Computed values

Within HSE, Sb_{Ga} in Al1 Ga3 P4 in P-43m (ordered alloy, chemical potentials referenced to the elemental phases) (remark: not checked against measurements) is found to have a defect formation energy E^f for a mid-gap Fermi level of 3.05 eV, an equilibrium charge state for a mid-gap Fermi level of 1 e, an E_form at the VBM (q = +2) of 0.78 eV, an E_form at the VBM (q = +1) of 1.91 eV and an E_form at the VBM (q = 0) of 3.39 eV. An ordered monolayer of the phosphonic acid C4H11O3P (R-PO(OH)2 → RPO3H* + H*, R = butyl, H* on a surface anion) on clean AlN(10-10) surface was studied in BEEF-vdW on rev-vdW-DF2 geometries (remark: not checked against measurements; a small difference, which magnifies errors; at one density or more, protons moved, so the layer isn't quite the equation's product), where its differential reaction energy per molecule from 2.59 to 3.24 molecules/nm² (negative = favorable) equals -6.6 eV. An O atom (bonded to 3 Ga and 1 Zn; 3.47 Å from the defect) at interstitial H (charge -1; as a hydroxyl; nearest metals Ga at 2.4 Å, In at 2.4 Å, Ga at 2.5 Å, Zn at 2.6 Å and Ga at 2.7 Å) in a-InGaZnO (In:Ga:Zn = 1:4:1) was studied in LAK on r²SCAN geometries (remark: such values missed their lab check; a learned potential made the glass; metals trap two of the electrons, and in HSE06 such forms are almost never as stable as charge +1), where its electric quadrupole coupling constant C_Q of the O-17 nucleus equals -1.11 MHz. A C atom (bonded to 3 H and C; one of 2 alike) of intact adsorbed acetylacetone (enol) on clean 4H-SiC(11-20) surface (areal coverage of 0.93 per square nanometer) was studied in r²SCAN+rVV10 (remark: at best metastable, as a reacted form is lower), where its minimum C–H bond length equals 1.08 angstrom, its d_max(C–H) equals 1.09 angstrom, its bond distance R(C–C) equals 1.53 angstrom and its vertical offset Δz from the highest non-H atom of the pre-adsorption surface equals 2.5 angstrom. An H atom (of a hydroxyl; nearest O at 0.985 and 1.80 Å; its O has Zn at 1.94 Å (which has 4 O), Zn at 2.07 Å (4 O), In at 2.30 Å (6 O)) at an O vacancy holding two H (charge +2; as one H on metal and a hydroxyl; the missing O was bonded to 2 In and 2 Zn; nearest metals Zn at 1.9 Å, In at 2.2 Å, In at 2.5 Å, Zn at 2.6 Å and Ga at 3.3 Å) in a-InGaZnO (In:Ga:Zn = 1:1:2) was studied in LAK on r²SCAN geometries (remark: such values missed their lab check, which had only other elements; a learned potential made the glass), where its nuclear quadrupole coupling constant C_Q of ²H equals 0.236 MHz and its electric field gradient asymmetry parameter equals 0.06. a Si vacancy with added 3 H near the interface of Si2N2O on Si(001) (d_int = 3.5 Å (in Si, from interface #1)) was studied in HSE (remark: one site in one model; includes a wider rearrangement of the stack; not checked against measurements), where its binding energy (positive if bound) relative to 3 separate atoms of interstitial H 8.4 Å into the Si (Fermi level at the CBM of Si) equals 7.09 eV. the reaction Ni(iPr-dad)2(g) + 25 O3(g) → Ni(s) + 12 CO2(g) + 4 HCN(g) + 13 H2(g) + 25 O2(g) + H2O(g) (iPr-dad: 1,4-diisopropyl-1,4-diazabutadiene) was studied in optB88-vdW//rev-vdW-DF2 (remark: this method missed its lab check, putting depositions too far uphill), where its electronic reaction energy ΔEr equals -74.28 eV, its Gibbs free energy of reaction at 200 °C and 1 bar partial pressure of each gas equals -96.02 eV, its Gibbs free energy of reaction at 300 °C and 1 bar partial pressure of each gas equals -100.04 eV and its Gibbs free energy of reaction at 400 °C and 1 bar partial pressure of each gas equals -104.04 eV. a free-standing (001) film of 6 cation layers cut from monoclinic (P21/c) ZrO2 (2×1 cell, bare, doped with 1 Sr for Zr and 1 O vacancy per 54 Å² cell, dopants in the outermost cation layer) was studied in PBEsol on r²SCAN+rVV10 geometries (remark: the same calculation in r2SCAN+rVV10 missed its lab check; the doped film is only metastable with the dopants in the middle), where its ΔE_seg from the slab center, negative if favorable equals -1.942 eV per Sr. an As vacancy with added 2 H near the interface of Al2O3 on As-terminated GaAs(001) (0.7 Å into the GaAs from interface 1, the upper As-terminated (001) face of GaAs against Al2O3) was studied in r²SCAN (remark: one site in one model; includes a wider rearrangement of the stack; the defect moves or rebonds away from this site; not checked against measurements), where its passivation reaction energy relative to H2 molecules, with the Fermi level at GaAs midgap (negative if exothermic) equals -0.99 eV. Within r²SCAN with a full core hole, an O atom (of a hydroxyl; neighbours Ga at 1.92 Å (which has 5 O), Ga at 2.04 Å (5 O); H at 0.973 Å; 0.97 Å from the defect) at interstitial H (charge +1; as a hydroxyl; nearest metals Ga at 2.4 Å, Ga at 2.4 Å, Ga at 2.7 Å, Ga at 2.8 Å and Ga at 3.0 Å) in a-In-Ga-O (cation ratio In:Ga = 1:2) (remark: such values missed their lab check; a learned potential made the glass; includes a lasting rearrangement of the glass) is found to have a change in oxygen K-edge X-ray absorption onset energy from that of the same atom without the defect of 1.56 eV and an O K-edge absorption centroid shift relative to the same atom without the defect of 0.88 eV. Within r²SCAN + Landauer transport, Ti at the grain boundary of a Σ5 (001) twist bicrystal of fcc Cu (substitutional (Cu replaced), solute loading 3.13 atoms per nm²) (remark: this method missed its lab check on pure metals' clean boundaries; what a magnetic solute adds depends strongly on the functional; the functionals differ on the solute's moment; may not be converged) is found to have an increase in resistance-area product over the clean boundary of 0.534 fΩ m², an ASR (area-specific resistance) of 0.692 fΩ m², an average reflection probability R of 43.4 % and a Landauer conductance divided by cross-sectional area of 0.6262 ×10¹⁵ S/m². the elementary step CH2NH2* + * → CH2NH* + H* on Mo5Si3(110) with Si termination was studied in r²SCAN+rVV10//rev-vdW-DF2 (remark: the same calculation in rev-vdW-DF2 missed its lab check), where its Ea from the adsorbed reactant equals 1.03 eV. Within r²SCAN with half a core hole, an O atom (neighbours Zn at 1.95 Å (which has 4 O), Zn at 1.96 Å (4 O), Zn at 2.01 Å (4 O), Zn at 2.11 Å (4 O); 2.0 Å from the defect) at an O vacancy (charge +2; the missing O was bonded to 1 Ga and 3 Zn; nearest metals Zn at 2.0 Å, Zn at 2.1 Å, Zn at 2.1 Å, Ga at 2.5 Å and Zn at 3.2 Å) in a-InGaZnO (In:Ga:Zn = 1:3:6) (1 eV smearing, energy calibration from the experimental ZnO peak position) (remark: not checked against measurements; a learned potential made the glass) is found to have an O K-edge absorption cross section at the 1st of 4 peaks of 1.23 Mb, an oxygen K-edge photoabsorption cross section at peak 2 of 4 of 1.00 Mb, a photoabsorption cross-section σ at the 3rd of 4 O K-edge peaks of 0.71 Mb and an O K-edge NEXAFS peak height (absolute cross section, 4th of 4 peaks) of 0.56 Mb. Within RPBE on rescaled r²SCAN geometries, a free-standing 0.58 nm diameter [001] nanowire of HfSi2 in Cmcm (6 atoms per repeat, as Hf2Si4, 300 K, current along the wire) (remark: not checked against measurements; a lower magnetic state may have been missed) is found to have a Sharvin conductance of 5.00 G₀, a ballistic conductance normalised to cross-sectional area of 1.42 ×10¹⁵ S/m², a ballistic conductance per unit area normalised by its bulk value of 3.31 and a σ/σ_bulk (same constant τ) of 2.57. The removal of one surface atom as LaCl3(g) on hydroxylated hexagonal La2O3(0001) (rearranged, surface OH) with 5.0 HCl/nm² adsorbed (A = 1.20 nm² per surface cell) was studied in RPBE//r²SCAN+rVV10 (remark: not checked against measurements; a rebuilt layer, which a real surface needn't reach; an upper bound), where its removal energy at the easiest site found, with any ligands taken from the surface equals 3.52 eV. The H_{i}-C_{Si} complex in alpha-quartz silica in P3221 (total magnetic moment 0 μB for q = +1 and 1 μB for q = 0, metastable configuration at q = +1) was studied in DD-r²SCAN (remark: it has rearranged away from the named sites; one charge is never the lowest (negative U); other motions may carry the capture; one vibration describes it poorly; such barriers missed their lab check, and real ones can be far lower), where its Marcus electron-capture barrier, q = +1 equals 0.22 eV. Within DD-r²SCAN, N on O's site in alpha-Al2O3 in R-3c (net spin 1 μB at charge +2 and 0 μB at charge +1) (remark: the spin is unsure; such values missed their lab check) is found to have a PL FWHM (0 K, electron capture, initial charge +2) of 0.89 eV. The ligand transfer F* + Al(CH3)3 → CH3* + AlF(CH3)2, which hands CH3 to a top Hf atom (originally bonded to 6 F) on amorphous form of HfF4 (A = 1.39 nm² per surface cell) was studied in RPBE//r²SCAN+rVV10 (remark: not checked against measurements; one site of one small amorphous model), where its lowest bound-state energy found, referenced to the separated reactants equals -0.38 eV and its E(separated products) − E(most strongly bound state found) equals 0.53 eV. C_{O} in monoclinic zirconium dioxide (O site with Zr coordination number 3 and average bond distance 2.09 Å, supercell moment 1 μB for charge +5, 0 μB for charge +4, metastable atomic arrangement for charge +4) was studied in HISS (remark: it has rearranged away from the named sites; one charge is never the lowest (negative U); this method missed its lab check), where its E(5+/4+) - E_VBM equals 3.22 eV and its E_CBM - E(5+/4+) equals 2.91 eV. Within HSE06 ΔSCF, a Si atom (bonded to 2 O at 1.64 to 1.66 Å, 1 C at 2.00 Å and 1 Si at 2.53 Å; 1.4 Å from the defect's centre; 1.3 Å into the amorphous SiO2 from the interface at the C face (000-1) of 4H-SiC) at an O vacancy (charge 0; 1.5 Å into the amorphous SiO2 from the interface at the C face (000-1) of 4H-SiC) in a stack of nitrided SiO2 on the (0001) and (000-1) faces of 4H-SiC (remark: atoms' shifts narrowly missed their lab check; one small model of the interface; the frozen core made Si's shifts 12% too large in test molecules) is found to have a Si 2p binding energy shift with respect to the same atom without the defect of -0.67 eV. Within r²SCAN+rVV10, h-BN-like ZnO with 2.08% Zr and 2.08% compensating vacancies on the cation sublattice, constrained to be planar (cell and ions relaxed to zero stress, single Zn46ZrO48 SQS cell) (remark: not checked against measurements) is found to have an energy referenced to the wurtzite polymorph of 82.5 meV per formula unit. Within r²SCAN molecular dynamics, the recoil ejection of HfF from the surface of fluorine-modified reconstructed m-HfO2(001), with O replaced by 2 F (11.4 per 100 Å²) (single trajectory, E_recoil = 22.13 eV, HfF with its bridging ligands kicked collectively along the outward normal, 3 Hf–O + 3 Hf–F + 1 F–Hf bonds to the surface, Hf depth 1.41 Å below the top atom, cell area 1.06 nm², 0 K, leaving fragment = kicked atoms + ligands still attached − any lost) (remark: may be off, as the trajectory didn't conserve energy well) is found to have an inward force on the departing fragment at 117.57 fs of 1.50 eV/Å, an inward force on the departing fragment at 142.71 fs of -0.41 eV/Å, an inward force on the departing fragment at 169.12 fs of 4.41 eV/Å, an inward force on the departing fragment at 202.34 fs of 2.59 eV/Å, an inward force on the departing fragment at 242 fs of -2.34 eV/Å and an inward force on the departing fragment at 278.97 fs of -0.61 eV/Å. Within HSE06 ΔSCF on r²SCAN+rVV10 geometries, a C atom (bonded to 3 H and C; one of 2 alike) of intact adsorbed Ru(EtCp)2 on clean Cu2O(111) (areal coverage of 0.81 per square nanometer) (remark: not checked against measurements; another termination may be more stable; the surface is metastable, as it has a lower form) is found to have a core-level C 1s binding-energy shift (relative to C bonded to 3 H and C in gaseous Ru(EtCp)2) of -0.24 eV. neutral Ti–O bond hydrolysis in Ti(OH)3–OTi(OH)3 (TiO2 cluster model) in water (hydrolyzed in pure water, 4 more waters included explicitly) was studied in r²SCAN-D4/SMD//B3LYP-D4 (remark: this method missed its lab check; the metal has fewer neighbors than in many solids, so may react far more easily than its film; the metal may hold too few waters; ωB97M-V's barriers on metals are below measured ones; forms with a further bridge, which can be much lower, were left out), where its ΔG‡(25 °C, largest rise from reactants or any earlier minimum) equals 47.5 kJ mol⁻¹ and its base-10 logarithm of the per-bond Eyring rate (s⁻¹) in neat water at 25 °C equals 4.5. Within RPBE//rev-vdW-DF2, IrCl(CO)3* → Ir(CO)3* + Cl* on Ir(111) already carrying 7.8 × 10¹⁴ Si adatoms/cm² (lateral cell area: 1.03 nm²) (remark: the surface itself rearranges) is found to have a transition-state level on the energy profile, with the gas-phase reactant as zero of -0.91 eV and a transition-state destabilisation relative to the clean surface, both energies referenced to the gas (positive = less stable) of 0.53 eV. Within r²SCAN-D4//ωB97X-D3(BJ), the gas-phase protolysis MoCl5 + CH3CH2OH → Mo(CH3CH2O)Cl4 + HCl (remark: the same calculation in ωB97M-V missed its lab check on activation energies) is found to have an activation enthalpy at 298 K relative to the separated reactants on the doublet surface of -20.2 kJ mol⁻¹. Pca2₁ Hf0.5Zr0.5O2 with 6.25% Tm on cation sites, compensated by vacancies on 1.56% of O sites (zero stress, single Hf15Zr15Tm2O63 SQS, single domain, axis 1 ∥ long axis, axis 3 ∥ P (fluorite reference)) was studied in DFT-LDA (remark: not checked against measurements), where its piezoelectric stress coefficient e33 equals -1.48 C m⁻², its piezoelectric stress coefficient e31 equals -0.89 C m⁻², its piezoelectric stress coefficient e32 equals -1.43 C m⁻², its piezoelectric stress coefficient e15 equals -0.10 C m⁻² and its piezoelectric stress coefficient e24 equals 0.72 C m⁻². Vacancy-mediated iridium diffusion in Al3 Ru2 in I4/mmm (substitutional on the Ru site, paired with V_Ru) was studied in optB86b-vdW on r²SCAN geometries (remark: not checked against measurements; activation energies built on it missed their lab check), where its migration barrier within the (001) plane equals 3.35 eV, its upper limit on the migration energy for diffusion in all three dimensions equals 6.56 eV and its energy of the highest solute–vacancy exchange transition state above the lowest-energy solute–vacancy pair equals 3.35 eV. Within r²SCAN+rVV10, a free-standing (010) film of 7 cation layers cut from β (C2/m) Ga2O3 (indexed on a 12.2 × 3.0 × 5.8 Å cell, bare) (remark: not checked against measurements) is found to have a magnitude of the lateral cation–anion polar displacement at the film's mid-thickness of 0.056 angstrom and a magnitude of the out-of-plane cation–anion polar displacement at the film center of 0.000 angstrom. the initial TS of water-driven Si–N bond breaking in Si(OH)3–NHSiH3 (silicon nitride cluster model) in aqueous solution (6 further explicit waters, in pure water, associative path; at this point: Si-O forms) was studied in ωB97M-V/SMD//B3LYP-D4, where its Wiberg index of the scissile Si–N bond to the leaving group equals 0.45, its net atomic charge of the silicon centre from intrinsic atomic orbitals equals 1.83 e, its partial charge on the leaving nitrogen from intrinsic atomic orbital analysis equals -0.94 e and its WBI of the forming Si–O bond equals 0.22. Within r²SCAN+rVV10, GaN(0001) at θ(F) = 0.75 ML with respect to top-layer Ga, with 1.9 × 10¹⁴ HF cm⁻² adsorbed (A = 1.05 nm² per surface cell) (remark: a rebuilt layer, which a real surface needn't reach; the polar slab has an unscreened field) is found to have a mean Bader charge of lifted surface N bonded to 2 H from the added atoms, before modification of -1.67 e, a mean q_Bader(N) after modification, lifted surface N bonded to 2 added H atoms of -1.33 e, an average pre-modification N–Ga bond distance over the unbroken backbonds of lifted surface N coordinated to 2 added H of 1.910 angstrom and a ⟨d(N–Ga)⟩ after modification (unbroken back bonds, lifted surface N bound to 2 added H) of 1.999 angstrom. ZrCl3 on Al-terminated ZrAl3(110) with the ZrAl₃-type (D0₂₃) structure was studied in rev-vdW-DF2, where its d_min(Zr_ads-Zr_surf) equals 2.96 angstrom, its shortest Zr-Al distance (adsorbate Zr, surface Al) equals 3.04 angstrom, its shortest Cl-Al distance (adsorbate Cl, surface Al) equals 2.42 angstrom and its maximum Zr-Cl bond length within the adsorbate equals 2.53 angstrom.